First-principles data

- hexagonal nickel monotelluride, +1% biaxial strain parallel to (0001), zero out-of-plane strain: r2SCAN meta-GGA density of states within about 0.2 eV of the Fermi level 0.616 states/eV per atom, mean Fermi velocity 4.822 10⁵ m/s, energy relative to the unstrained cell 2.880 meV/atom, mean in-plane stress, positive in tension 2.466 GPa
- trigonal TiWS2Se2 (P3m1), pressurized to 6 GPa: LDA (VWN) density of states within about 0.2 eV of the Fermi level 0.322 states/eV per atom